Computed values

r2SCAN+rVV10 with HSE06 band edges run on IrGe(011) [Pnma]/AlN(11-20) [P6_3mc] (remark: this method failed a lab check: a barrier's change between two metals on one substrate) finished: Schottky barrier Φn = 2.89 eV, Schottky barrier Φp = 2.76 eV
r2SCAN+rVV10 with HSE06 band edges run on YSb(100) [Fm-3m]/KN3(001) [I4/mcm] (remark: this method failed a lab check: a barrier's change between two metals on one substrate) finished: Schottky barrier Φn = 1.86 eV, Schottky barrier Φp = 3.66 eV
r2SCAN+rVV10 with HSE06 band edges run on RuAl(110)/Al-terminated LiAlO2(101) (γ-LiAlO2 structure) interface finished: Schottky barrier Φn = 3.12 eV
r2SCAN+rVV10 with HSE06 band edges run on I41/amd Mo2N(001) on I41/amd Mg2NF(001), fit 2 (remark: this method failed a lab check: a barrier's change between two metals on one substrate) finished: Schottky barrier Φn = 1.24 eV, Schottky barrier Φp = 2.44 eV